Calculated properties

When a neutral zirconium-on-scandium antisite (5-fold site) in Sc3ZrSb2 (P-4m2) (pure-element reservoirs, 24-atom supercell) is calculated with vdW-DF3-opt2 (remark: doubtful: it includes the strain energy of another functional's geometry), the defect formation energy is 0.49 eV.
When a neutral native oxygen interstitial in α-UH2O4 (pure-element reservoirs, 56-atom supercell) is calculated with GGA-PBEsol, the defect formation energy is 1.31 eV.
We ran GGA-PBEsol on a neutral mercury-site vacancy in Cu2HgSiSe4 (I-42m) (pure-element reservoirs, 32-atom supercell) and found that its defect formation energy is 0.90 eV.
We ran MACE-MPA-0 (machine-learned potential) on a neutral Cr vacancy (site 2 of 4) in Zr3Cr8Al (P3m1) (36-atom cell, from the pure elements) and found that its defect formation energy is 1.75 eV.
We ran DFT-LDA on a neutral S vacancy (site 5 of 5) in Pb5Sn2S5Se2 (Cm) (42-atom cell, from the pure elements) (remark: doubtful: it includes the strain energy of another functional's geometry) and found that its defect formation energy is 2.46 eV.
We ran r2SCAN meta-GGA on a neutral zirconium-on-iridium antisite (14-fold site) in ZrIr (P21/m) (32-atom simulation cell, Ir-rich chemical potentials) and found that its defect formation energy is 4.69 eV.
When a neutral aluminum-on-titanium antisite (next to 8 Al, 1 Ta and 3 Ti) in Ti5TaAl6 (Cmmm) (pure-element reservoirs, 36-atom supercell) is calculated with MACE-MPA-0 (machine-learned potential), the defect formation energy is 0.35 eV.
We ran r2SCAN+SOC on a neutral rhodium-on-silicon antisite in NbRh5Si (P4/mmm) (pure-element reservoirs, 28-atom supercell) (remark: doubtful: it includes the strain energy of another functional's geometry) and found that its defect formation energy is 5.01 eV.
We ran N12 on a neutral N vacancy (7-fold site) in Zr2TiNbN4 (P-6m2) (72-atom cell, from the pure elements) (remark: doubtful: it includes the strain energy of another functional's geometry) and found that its defect formation energy is 2.41 eV.
We ran MS-B86bl on a neutral aluminum-site vacancy in Pd3Au2Al (C2/m) (pure-element reservoirs, 36-atom supercell) (remark: doubtful: it includes the strain energy of another functional's geometry) and found that its defect formation energy is 3.52 eV.
We ran PET-OMat-S (machine-learned potential) on a neutral Ni vacancy (site 2 of 5) in MoNi14Ge (P4/mmm) (32-atom cell, from the pure elements) and found that its defect formation energy is 1.25 eV.
When a neutral Se-on-W antisite in TaWS2Se2 (P3m1) (24-atom cell, from the pure elements) is calculated with DFT-LDA (remark: doubtful: it includes the strain energy of another functional's geometry), the defect formation energy is 4.61 eV.
We ran HSE06 hybrid DFT on a neutral sulfur-site vacancy in LaYSeS (R3m) (pure-element reservoirs, 28-atom supercell) (remark: doubtful: it includes the strain energy of another functional's geometry) and found that its defect formation energy is 4.87 eV.
When a neutral Ca vacancy in Ca3Y3AgS8 (R-3m) (30-atom cell, from the pure elements) is calculated with r2SCAN+rVV10, the defect formation energy is 4.80 eV.
When a neutral palladium-site vacancy (next to 2 Ca, 8 Pd and 2 Y) in CaYPd6 (P4/mmm) (pure-element reservoirs, 32-atom supercell) is calculated with SCAN+rVV10 (remark: doubtful: it includes the strain energy of another functional's geometry), the defect formation energy is 1.37 eV.
When a neutral gallium-site vacancy (site 1 of 5) in Ga5AlN6 (Pm) (pure-element reservoirs, 24-atom supercell) is calculated with rMS-RPBEl (remark: doubtful: it includes the strain energy of another functional's geometry), the defect formation energy is 6.38 eV.
We ran HSE06 hybrid DFT on a neutral Al vacancy in Y4Au3Al (Pmm2) (32-atom cell, from the pure elements) (remark: doubtful: it includes the strain energy of another functional's geometry) and found that its defect formation energy is 1.38 eV.
We ran r2SCAN meta-GGA on a neutral palladium-on-platinum antisite in PtPdSi (Pnma) (pure-element reservoirs, 24-atom supercell) and found that its defect formation energy is 0.17 eV.
When a neutral palladium-on-nickel antisite (next to 10 Ni and 2 Pt) in PtPdNi3 (C2/m) (pure-element reservoirs, 30-atom supercell) is calculated with PET-OMat-S (machine-learned potential), the defect formation energy is 0.14 eV.
We ran SG4 on a neutral Ge vacancy (site 7 of 12) in SnGe12Si (R3m) (42-atom cell, from the pure elements) (remark: doubtful: it includes the strain energy of another functional's geometry) and found that its defect formation energy is 2.36 eV.
We ran r2SCAN meta-GGA on a neutral zirconium-site vacancy (site 1 of 3) in Zr5Ru (P4/mmm) (24-atom simulation cell, Zr-rich chemical potentials) and found that its defect formation energy is 2.35 eV.
When a neutral rhodium-on-tungsten antisite (site 3 of 3) in W3Rh5 (Amm2) (32-atom simulation cell, Rh-rich chemical potentials) is calculated with r2SCAN+SOC (remark: doubtful: it includes the strain energy of another functional's geometry), the defect formation energy is -0.55 eV.
We ran TM on a neutral In-on-Sc antisite in ScInAl (P-6m2) (36-atom cell, from the pure elements) (remark: doubtful: it includes the strain energy of another functional's geometry) and found that its defect formation energy is 1.89 eV.
When a neutral Mo-on-V antisite in V3Mo4 (R-3) (28-atom cell, Mo-rich) is calculated with r2SCAN+SOC, the defect formation energy is -0.23 eV.
When a neutral niobium-site vacancy (site 3 of 3) in Nb7Ru (I4/mmm) (32-atom simulation cell, Nb-rich chemical potentials) is calculated with r2SCAN+D3(BJ)+SOC (remark: doubtful: it includes the strain energy of another functional's geometry), the defect formation energy is 3.82 eV.
When a neutral native arsenic interstitial in Y5Ni2As (Fmmm) (pure-element reservoirs, 32-atom supercell) is calculated with r2SCAN meta-GGA, the defect formation energy is -1.96 eV.
We ran HSE06 hybrid DFT on a neutral phosphorus-site vacancy (site 3 of 5) in In6Al2P5As3 (P1) (pure-element reservoirs, 32-atom supercell) (remark: doubtful: it includes the strain energy of another functional's geometry) and found that its defect formation energy is 2.85 eV.
When a neutral antimony-site vacancy (site 2 of 7) in In5Al3PSb7 (Pm) (pure-element reservoirs, 32-atom supercell) is calculated with r2SCAN meta-GGA, the defect formation energy is 2.80 eV.
When a neutral tin-on-germanium antisite in Hf2SnGeO8 (Cmm2) (pure-element reservoirs, 48-atom supercell) is calculated with HSE06 hybrid DFT, the defect formation energy is -0.17 eV.
When a neutral magnesium-site vacancy (site 2 of 4) in Mg6ZnGa (Amm2) (pure-element reservoirs, 32-atom supercell) is calculated with SevenNet-0 (machine-learned potential), the defect formation energy is 0.43 eV.
When a neutral chromium-site vacancy in CrPd2Au (P4/mmm) (pure-element reservoirs, 32-atom supercell) is calculated with PET-OMat-S (machine-learned potential), the defect formation energy is 1.02 eV.
We ran HSE06 hybrid DFT on a neutral oxygen-site vacancy (next to 2 Al and 1 Te) in CoAl2TeO8 (Cmmm) (pure-element reservoirs, 24-atom supercell) (remark: doubtful) and found that its defect formation energy is 2.25 eV.